DFT results

- K5AuSb2 (space group R-3m): PET-OMat-S (machine-learned potential) enthalpy of formation -0.48 eV atom⁻¹
- CdHgSSe (space group P3m1, #156): LDA enthalpy of formation -0.40 eV atom⁻¹
- Ti$_2$Pt$_2$AlAs (space group Pmn2$_1$, #31): PBEsol enthalpy of formation -0.83 eV atom⁻¹
- NaCl-type scandium bismuthide: SevenNet-0 (machine-learned potential) enthalpy of formation -0.69 eV atom⁻¹
- Ta2TiC3 (space group Immm): MACE-MPA-0 (machine-learned potential) enthalpy of formation -0.78 eV atom⁻¹
- yavapaiite-type BaMoP$_2$O$_8$: PBE (remark: doubtful: it includes the strain energy of another functional's geometry) enthalpy of formation -2.36 eV atom⁻¹
- MgCdAl$_4$S$_8$ (space group F$\bar{4}$3m, #216): r²SCAN enthalpy of formation -1.27 eV atom⁻¹
- γ-germanium(IV) nitride (space group Fd$\bar{3}$m, #227): LDA enthalpy of formation -0.40 eV atom⁻¹; vs expt.: Ge3N4 (phase not stated): formation enthalpy -15.7 kcal/mol (298 K)